Compound & Symmetry & System & Method & Lowest zone-centre optic mode frequency (negative when imaginary) [1/cm] \\
\hline
tetragonal TiPtNiZn & I-4m2 & uniaxial strain ε = -0.75% along [100] & SevenNet-0 (machine-learned potential) & 77.21 \\
barium monoferrite (BaFe2S4) & I4/m & - & SevenNet-l3i5 (machine-learned potential) & 50.71 \\
rhombohedral LiIrBi2O6 & R3 & -3.6% biaxial strain parallel to (11-20) & PET-OMat-S (machine-learned potential) & 90.59 \\
trigonal ordered In0.25Al0.75Sb0.5P0.5 & P3m1 & uniaxial strain ε = +1.5% along [1-100] & DFT-PBEsol & 38.10 \\